Computed values

Calculations on an AB-type thermal ALD process (A = Co(Me-amd)2, B = Si₂H₆) for CoSi₂ on CoSi₂(110) terminated by both Co and Si (doses: 10 Pa for 2 s then 100 Pa for 10 s, with 5 s purges, Me-amd: N,N'-dimethylacetamidinate) with a mean-field microkinetic model on RPBE//rev-vdW-DF2 (worse than guessing on published processes) (remark: this model missed its lab check; the model has no sink for the precursor's carbon, so any that stays limits growth; no growth of CoSi2; that may be false, as this functional puts deposition too far uphill) yield a net growth per cycle (GPC) of Co at 200 °C of 0.00 atoms/nm², a net growth per cycle (GPC) of Si at 200 °C of 0.00 atoms/nm², a net growth per cycle (GPC) of Co at 300 °C of 0.00 atoms/nm², a net growth per cycle (GPC) of Si at 300 °C of 0.00 atoms/nm², a net growth per cycle (GPC) of Co at 400 °C of 0.00 atoms/nm² and a net growth per cycle (GPC) of Si at 400 °C of 0.00 atoms/nm².
With a mean-field microkinetic model on optB88-vdW//rev-vdW-DF2 (worse than guessing on published processes), we obtain for thermal ALD of Co on Co(0001) from Co(tmeda)Cl2, then Zn(C2H5)2 (doses: 10 Pa for 2 s then 100 Pa for 10 s, with 5 s purges, tmeda: tetramethylethylenediamine) (remark: this model missed its lab check; the model has no sink for the precursor's carbon, so any that stays limits growth; saturation is unsure, as dense layers rebuild the surface; self-limited growth, with solid C favoured) a net growth per cycle (GPC) of Co at 300 °C of 0.24 atoms/nm².